First-principles data

Formula; Symmetry; System; Method; Result
intermetallic NiCu4; -; (110)-oriented film, approx. thickness: 8 Å, orientation: {210} (parent cubic basis), substitution: Co for outermost Cu; HSE06; "density of electronic states g(E) within roughly 0.2 eV on either side of the Fermi level 0.264 states/eV per atom; near-E_F spin polarization -34.49 %; max. atomic spin moment m_s 2.439 Bohr magnetons"
SnSi2Ge3; Cmc21; (110) surface, 7.9 Å thick hydrogen-passivated film; WC; VBM depth below vacuum 4.68 eV
B1 hafnium nitride; -; point defect Mn_Hf, 12.5% Mn-doped; PBEsol; "lattice parameter a 4.488 Å; mean dopant-site bond length (CN = 6) 2.278 Å; change in cell volume per atom -0.912 %"
ScGaAl; P-6m2; Ta substituting for Sc, 1 in 12; r²SCAN+SOC; density of electronic states g(E) within roughly 0.4 eV on either side of the Fermi level 0.336 states/eV per atom
GaVO4 (gallium vanadate); P2/c; -; r2SCAN; mean atomic volume 9.7 Å³ per atom
BaAlP2O8; P-3m1; point defect H_i^0, 36-atom simulation cell; PBEsol; density of electronic states g(E) within roughly 0.4 eV on either side of the Fermi level 0.415 states/eV per atom
ordered Sc0.375In0.25Al0.375N; P2/m; point defect V_N^0 (site 1 of 3), 32-atom simulation cell; HSE06; "computed largest eigenvalue gap in the neighborhood of the Fermi level 1.425 eV; computed ε(lowest unoccupied) − ε(highest occupied) 0.000 eV"
Cd6SSe5; P31m; (10-10) surface, 12.8 Å thick film; Stillinger-Weber (force field); E_surf 0.79 J m⁻²
intermetallic Pd2In3; P4/mbm; (100) surface, 10.9 Å thick film; v2-sregTM; vacuum work function 4.48 eV
intermetallic CaPtPdIn; F-43m; point defect Hf_Ca, 1 out of 8; r²SCAN+SOC; ΔE_sub -1.05 eV
intermetallic NbMo2Pt; Ama2; (110) surface, 4.1 Å thick film; HSE06; vacuum work function 4.33 eV
Rb2NbO3F; I4mm; -; r²SCAN+D3(BJ); computed min. direct gap 2.957 eV